{"compound": "RbNaTaBr6", "space_group": "P-31c, No. 163", "method": "r2SCAN+rVV10", "other spins edge below the valence band top [eV]": 2.44, "other spins edge above the conduction band bottom [eV]": 0.42}
{"compound": "YNiF6", "space_group": "P-1, No. 2", "method": "r2SCAN+U", "other spins edge below the valence band top [eV]": 0.79, "other spins edge above the conduction band bottom [eV]": 1.45}
{"compound": "Ba3FeGe5O14", "space_group": "C2, No. 5", "method": "r2SCAN+U", "other spins edge below the valence band top [eV]": 1.29, "other spins edge above the conduction band bottom [eV]": 0.00}
{"compound": "HgVSbCl6", "space_group": "P312, No. 149", "method": "r2SCAN+U+rVV10", "other spins edge below the valence band top [eV]": 0.07, "other spins edge above the conduction band bottom [eV]": 1.46}
{"compound": "BaLa2Co3O9", "space_group": "P-1, No. 2", "method": "r2SCAN+U", "other spins edge below the valence band top [eV]": 0.01, "other spins edge above the conduction band bottom [eV]": 0.59}
{"compound": "CeSI", "space_group": "Pbca, No. 61", "method": "r2SCAN+rVV10", "other spins edge below the valence band top [eV]": 1.29, "other spins edge above the conduction band bottom [eV]": 0.40}
{"compound": "Am3SbO7", "space_group": "P-1, No. 2", "method": "r2SCAN meta-GGA", "other spins edge below the valence band top [eV]": 2.93, "other spins edge above the conduction band bottom [eV]": 0.83}
{"compound": "Na2NpF8", "space_group": "I4/mmm, No. 139", "method": "r2SCAN+U", "other spins edge below the valence band top [eV]": 0.68, "other spins edge above the conduction band bottom [eV]": 0.84}
{"compound": "Cs3EuF6", "space_group": "R-3m, No. 166", "method": "r2SCAN meta-GGA", "other spins edge below the valence band top [eV]": 1.84, "other spins edge above the conduction band bottom [eV]": 3.67}
{"compound": "TlBaVF6", "space_group": "P3m1, No. 156", "method": "r2SCAN+U", "other spins edge below the valence band top [eV]": 1.63, "other spins edge above the conduction band bottom [eV]": 1.18}
{"compound": "C4H4Mn3O10P2", "space_group": "P-1, No. 2", "method": "r2SCAN+U+rVV10", "other spins edge below the valence band top [eV]": 0.37, "other spins edge above the conduction band bottom [eV]": 0.23}
{"compound": "Rb2LiCmCl6", "space_group": "Fm-3m", "method": "r2SCAN+rVV10", "other spins edge below the valence band top [eV]": 0.47, "other spins edge above the conduction band bottom [eV]": 1.05}
{"compound": "La2US5", "space_group": "Pnma, No. 62", "method": "r2SCAN meta-GGA", "other spins edge below the valence band top [eV]": 1.01, "other spins edge above the conduction band bottom [eV]": 0.35}
{"compound": "KEuPO4", "space_group": "Pnma", "method": "r2SCAN meta-GGA", "other spins edge below the valence band top [eV]": 4.64, "other spins edge above the conduction band bottom [eV]": 0.35}
{"compound": "C8H13BaCoNO10", "space_group": "P-1, No. 2", "method": "r2SCAN+U+rVV10", "other spins edge below the valence band top [eV]": 0.46, "other spins edge above the conduction band bottom [eV]": 0.47}
{"compound": "Cs4VCl6", "space_group": "P4/mnc, No. 128", "method": "r2SCAN+U+rVV10", "other spins edge below the valence band top [eV]": 2.25, "other spins edge above the conduction band bottom [eV]": 0.13}